Simulation summary

HSE06 run on Ta₂Ti₃C₅(001) surface [Immm], 7.7 Å thick finished: WF = 3.72 eV
HSE06 run on ordered Cd₀.₇₅Hg₀.₂₅Te [P3m1] finished: V/N = 35.4 A^3/atom